DFT results

trigonal IrCuK2H6 [P-3m1] was studied in PBEsol0+SOC, where its lowest Γ-point phonon frequency excluding acoustic modes (imaginary reported as negative) equals -29.17 1/cm.
In2Ga2Sb3As [P3m1] (-3% biaxial strain in the (0001) plane) was studied in r²SCAN, where its strain perpendicular to the (0001) plane equals 1.409 %.
Within GGA-PBEsol, hexagonal KAs4O6I [P6/mmm] is found to have a bulk modulus of 38 GPa.
cubic BiPtEr [F-43m] ((001) in-plane biaxial strain of -2%) was studied in HSEsol, where its density of states within about 0.2 eV of the Fermi energy equals 0.025 states/eV per atom, its near-EF spin polarization equals -9.24 % and its maximum spin magnetic moment on a single atom equals 3.019 μB.
monoclinic SrP4 [P2_1/c] was studied in r2SCAN+D4, where its average electron effective mass equals 0.94 m0.
Within LAK, BeSnPAs [Cc] is found to have an atomic volume of 21.7 Å^3/atom.
Hg2Mg2S3Se [Pmm2] was studied in r²SCAN, where its lowest Γ-point phonon frequency excluding acoustic modes (imaginary reported as negative) equals 24.17 1/cm.
Within GGA-PBEsol, Ru5Ni [P-6m2] (+2.4% uniaxial strain along [1-100]) is found to have a density of states within about 0.2 eV of the Fermi energy of 0.964 states/eV per atom, an energy relative to the unstrained structure of 10.29 meV atom⁻¹ and a stress along the uniaxial loading direction (positive for tension) of 10.56 GPa.
Within r²SCAN, monoclinic W5Y [P2/m] is found to have a cell length a of 4.530 Å, a lattice parameter b of 4.590 Å, a c of 5.462 Å, a density ρ of 16.20 g/cm³, a mean NN distance of 2.752 Å and a mean separation ⟨d⟩ between yttrium and its 14 closest neighbors of 3.023 Å.
Within GGA-PBEsol, pyrite-type MgO2 is found to have a bulk modulus of 136 GPa.
Within r²SCAN, cubic AlNiFeTi [F-43m] is found to have an atomic volume of 12.4 Å^3/atom.
rhombohedral Au3La3SbAs2H3 [R3] was studied in GGA-PBEsol, where its atomic volume equals 18.8 Å^3/atom.